DFT results

trigonal Sc2S (P-3m1) (using the Sc2Se cell parameters) was studied in DFT (r2SCAN), where its in-plane ρλ product equals 15.42 10⁻¹⁶ Ω m² and its product of resistivity and electron mean free path along the c direction equals 14.64 10⁻¹⁶ Ω m².
hexagonal PtAg (P63/mmc) was studied in SG4, where its in-plane ρλ product equals 7.344 10⁻¹⁶ Ω m² and its product of resistivity and electron mean free path along the c direction equals 14.23 10⁻¹⁶ Ω m².
Within DFT (r2SCAN), trigonal dihafnium nitride (Hf2N) (P-3m1) is found to have an in-plane ρλ product of 12.18 10⁻¹⁶ Ω m² and a product of resistivity and electron mean free path along the c direction of 10.77 10⁻¹⁶ Ω m².
Within DFT (r2SCAN), tetragonal MgAuZn2 (I4/mmm) (using the MgPdZn2 cell parameters) is found to have an in-plane ρλ product of 8.956 10⁻¹⁶ Ω m² and a product of resistivity and electron mean free path along the c direction of 8.697 10⁻¹⁶ Ω m².
Hf2Nb2Zn (I4/mmm) was studied in DFT (PBEsol), where its in-plane ρλ product equals 6.018 10⁻¹⁶ Ω m², its product of resistivity and electron mean free path along the c direction equals 20.48 10⁻¹⁶ Ω m², its ν_VRH equals 0.328, its longitudinal sound speed in the polycrystalline material equals 4.306 km/s, its S-wave velocity of the polycrystalline material equals 2.177 km/s and its ΘD (elastic) equals 275.9 K.
bcc niobium ((001) biaxial strain, ε = +2%) was studied in DFT (r2SCAN), where its in-plane ρλ product equals 4.129 10⁻¹⁶ Ω m², its product of resistivity and electron mean free path along the c direction equals 3.866 10⁻¹⁶ Ω m², its strain energy equals 9.502 meV/atom and its half-trace of the in-plane stress tensor (compression negative) equals 3.656 GPa.
Ti2V2Au (I4/mmm) was studied in DFT (PBEsol), where its in-plane ρλ product equals 8.054 10⁻¹⁶ Ω m², its product of resistivity and electron mean free path along the c direction equals 16.48 10⁻¹⁶ Ω m², its ν_VRH equals 0.371, its longitudinal sound speed in the polycrystalline material equals 5.084 km/s, its S-wave velocity of the polycrystalline material equals 2.299 km/s and its ΘD (elastic) equals 313.4 K.
Within DFT (PBEsol), hexagonal Sr2ZnCuAs2 (P-6m2) is found to have an in-plane ρλ product of 16.39 10⁻¹⁶ Ω m², a product of resistivity and electron mean free path along the c direction of 105.4 10⁻¹⁶ Ω m², a ν_VRH of 0.247, a longitudinal sound speed in the polycrystalline material of 4.291 km/s, a S-wave velocity of the polycrystalline material of 2.487 km/s and a ΘD (elastic) of 291.1 K.
Within DFT (r2SCAN), rhombohedral PdAgC2 (R-3m) is found to have an in-plane ρλ product of 11.77 10⁻¹⁶ Ω m² and a product of resistivity and electron mean free path along the c direction of 16.26 10⁻¹⁶ Ω m².
TiHfSb (I4mm) (on the lattice of TiNbSb) was studied in DFT (PBEsol), where its in-plane ρλ product equals 17.13 10⁻¹⁶ Ω m² and its product of resistivity and electron mean free path along the c direction equals 8.433 10⁻¹⁶ Ω m².
Within DFT (r2SCAN), tetragonal Ba2CaAl (P4mm) is found to have an in-plane ρλ product of 21.04 10⁻¹⁶ Ω m² and a product of resistivity and electron mean free path along the c direction of 35.41 10⁻¹⁶ Ω m².
Within DFT (PBEsol), tetragonal TiCu4 (I4/m) is found to have an in-plane ρλ product of 26.84 10⁻¹⁶ Ω m², a product of resistivity and electron mean free path along the c direction of 12.55 10⁻¹⁶ Ω m², a ν_VRH of 0.342, a longitudinal sound speed in the polycrystalline material of 5.393 km/s, a S-wave velocity of the polycrystalline material of 2.640 km/s and a ΘD (elastic) of 384.0 K.